DFT results

transition-state theory on optB88-vdW//r2SCAN+rVV10 predicts that the reaction Hf(NMe2)4 → Hf(NMe2)3* + NMe2* (Hf(NMe2)4 = tetrakis(dimethylamido)hafnium) at a full inhibitor layer of pentanenitrile (bound by BuCN → C5H8N* + ½ H2; 2.7 per nm²) on clean tungsten (110) surface (1.48 nm² supercell, gas pressure 10 Pa) (remark: not checked against measurements; with estimated vibrations) has a log10 k_fwd (k_fwd in s⁻¹, adsorbed reactant) at 250 °C of -10.3.
transition-state theory on optB88-vdW//r2SCAN+rVV10 predicts that the reaction [C2F3O2]* + Mo(CO)6 → [C2F3O2]Mo(CO)5* + CO at a full inhibitor layer of CF3COOH (bound by CF3COOH → C2O2F3* + ½ H2; 5.6 per nm²) on bare TiN(100) (1.78 nm² cell, gas at 10 Pa) (remark: not checked against measurements; from a constrained structure, not a true saddle; with estimated vibrations) has a log10 k_fwd (k_fwd in s⁻¹, adsorbed reactant) at 250 °C of -55.4.